When the gas-phase reaction Si(CH3)3(OC(CH3)(CHC(CH3)(O))) → Si(CH2)(CH3)(OC(CH3)(CHC(CH3)(O))) + CH4 is calculated with optB88-vdW//PBE0-D3(BJ) (remark: not checked against measurements), the reaction enthalpy Δ_rH at T = 298 K is 103.4 kJ mol⁻¹. We ran r2SCAN+rVV10 on rescaled rev-vdW-DF2 geometries on F substituting for one Si atom at a depth of 5.1 Å in Si/Ti-terminated Ti₅Si₃(0001) (F moves off-site on relaxation) (remark: the same calculation in rev-vdW-DF2 missed its lab check on pure metals; the slab may have a lower magnetic state; run without spin, though it may be magnetic) and found that its formation energy of substitutional F on the Si site relative to HF(g) − 1/2 H₂(g) and Si(s) is 2.30 eV.